DFT results

NaSi2BO6 (C2/c)
functional: r2SCAN meta-GGA
atomic volume: 11.1 Å³/atom

HfZrMnIr intermetallic (F4̄3m)
functional: r2SCAN meta-GGA
atomic volume: 16.7 Å³/atom

K₃La₂SmTe₆ (potassium lanthanum samarium telluride) (C2/m)
functional: r2SCAN+rVV10
atomic volume: 37.6 Å³/atom

Sc₅PtAu₄ intermetallic (P4/mmm)
functional: r2SCAN meta-GGA
atomic volume: 19.0 Å³/atom

FeNiCu₂ intermetallic (R3m)
functional: r2SCAN meta-GGA
atomic volume: 11.3 Å³/atom

RuIrF₆ (ruthenium iridium fluoride) (R3̄)
functional: r2SCAN meta-GGA
atomic volume: 12.2 Å³/atom

Zr₃Ag₂Ga₄ intermetallic (C2/m)
functional: r2SCAN meta-GGA
atomic volume: 18.1 Å³/atom

Ni₅S₈ (nickel sulfide) (F4̄3m)
functional: r2SCAN meta-GGA
atomic volume: 15.9 Å³/atom

CaLaCuAg (F-43m)
functional: r2SCAN meta-GGA
atomic volume: 24.8 Å³/atom

Cs₆TaP₄ (cesium tantalum phosphide) (P6₃mc)
functional: r2SCAN+rVV10
atomic volume: 39.8 Å³/atom

Gd2Zr2O5Se2 (I4/mmm)
functional: r2SCAN meta-GGA
atomic volume: 17.7 Å³/atom

Zn₂(O₂)F₄ (C2/m)
functional: r2SCAN+rVV10
atomic volume: 15.1 Å³/atom

Ra₂YbBiO₆ (radium ytterbium bismuth oxide) (Fm3̄m)
functional: r2SCAN meta-GGA
atomic volume: 16.1 Å³/atom

Na₃Tl₃ZnBr₈ (sodium thallium zinc bromide) (R3̄m)
functional: r2SCAN+rVV10
atomic volume: 31.2 Å³/atom

Mo₆Fe₃NiN₂ (molybdenum iron nickel nitride) (P2₁)
functional: r2SCAN meta-GGA
atomic volume: 12.4 Å³/atom

RbCeF₅ (rubidium cerium fluoride) (C2/c)
functional: r2SCAN meta-GGA
atomic volume: 16.6 Å³/atom

ZrMnC (zirconium manganese carbide) (P6̄2m)
functional: r2SCAN meta-GGA
atomic volume: 12.3 Å³/atom

MnZr₂TaO₈ (manganese zirconium tantalum oxide) (C2/m)
functional: r2SCAN+U
atomic volume: 12.1 Å³/atom

Pt₂VGa intermetallic (P4/mmm)
functional: r2SCAN meta-GGA
atomic volume: 14.6 Å³/atom

W₃Mo intermetallic (Cm)
functional: r2SCAN meta-GGA
atomic volume: 15.8 Å³/atom

NiGaTe₂ (nickel gallium telluride) (I4̄2d)
functional: r2SCAN+rVV10
atomic volume: 25.7 Å³/atom

BaNi₅P₃ (barium nickel phosphide) (Cmcm)
functional: r2SCAN meta-GGA
atomic volume: 14.0 Å³/atom

MgIn₂I₆ (magnesium indium iodide) (R3)
functional: r2SCAN+rVV10
atomic volume: 40.0 Å³/atom

CoFeGe₂O₆ (C2/c)
functional: r2SCAN+U
atomic volume: 11.2 Å³/atom